First-principles data

PBEsol+U predicts that vacancy-ordered double perovskite Cs2PtBr6 [Fm-3m] has a Poisson's ratio (Hill average) of 0.255, a longitudinal speed of sound in a polycrystal of 1.946 km/s, a transverse speed of sound in a polycrystal of 1.117 km/s and an elastic Debye temperature of 114.8 K.

r2SCAN gives CTlY3 [Pm-3m, cubic] (fixed Sc3TlC cell) a bulk modulus of 186 GPa.